With r2SCAN+rVV10, we obtain for the reaction AlMe2(OiPr) → AlMe2* + OiPr* (AlMe2(OiPr) = isopropoxodimethylaluminium) on bare Mo(110) slab (1.12 nm² cell) (remark: this method missed its lab check on barriers; a lower path may exist; other bonds change too) an Ea from the adsorbed state of 0.57 eV, an apparent activation energy relative to the separated reactants of -2.31 eV and a maximum barrier from a local minimum on the reaction path of 0.68 eV.
With r2SCAN+rVV10//rev-vdW-DF2, we obtain for the reaction Ta(CH3O)2* → Ta(CH3O)* + CH3O* on Al-terminated Al3Ta(110) (remark: this method puts whole depositions too far uphill) a ΔE_rxn (species adsorbed separately) of 0.24 eV.